DFT results

At the LDA level, the point defect Br_{Cl} in CrFCl2 (space group Immm, #71) (substitution level 1/16) shows a total magnetic moment per cell of 0.000 Bohr magnetons and a highest spin magnetic moment among all atomic sites of 2.986 Bohr magnetons.